Calculated properties

At the ωB97M-V/SMD//B3LYP-D4 with 12 explicit outer waters and a learned potential's vibrations level, the aqueous conversion of [TiOCl(H2O)4]⁺ (octahedral, singlet) to [TiCl(OH)2(H2O)3]⁺ (octahedral, singlet) (water gained or lost referenced to the liquid) (remark: not checked against measurements; unsure by about 10 kJ/mol) shows a standard Gibbs free energy change at 25 °C of 10.0 kJ mol⁻¹. According to PBE0-D3(BJ)/SMD//B3LYP-D4 with no outer waters, the aqueous conversion of [CeF3(H2O)3] (distorted octahedral, doublet) to [CeF3(H2O)2] (trigonal bipyramidal, doublet) (balanced by liquid water) (remark: not checked against measurements) has a standard Gibbs free energy change at 25 °C of -4.5 kJ mol⁻¹. At the r²SCAN-D4/SMD//B3LYP-D4 with no outer waters level, the aqueous conversion of [VO(C6H5O2)(OH)2] (tetrahedral, singlet, ligand bound by 1 phenolic O, protonated at phenolic O) to [VO(C6H4O2)(OH)(H2O)2] (octahedral, singlet, ligand bound by 2 phenolic O) (balanced by liquid water; ligand, in any protonation state: catecholate) (remark: not checked against measurements) shows a standard Gibbs free energy change at 25 °C of 8.8 kJ mol⁻¹. At the ωB97M-V/SMD//B3LYP-D4 with no outer waters level, the aqueous conversion of [Hf(NO3)(OH)3(H2O)3] (capped octahedral, singlet, ligand bound by 1 O) to [Hf(NO3)(OH)3(H2O)2] (octahedral, singlet, ligand bound by 1 O) (balanced by liquid water; ligand, in any protonation state: nitrate) (remark: not checked against measurements) shows a standard Gibbs free energy change at 25 °C of -19.0 kJ mol⁻¹.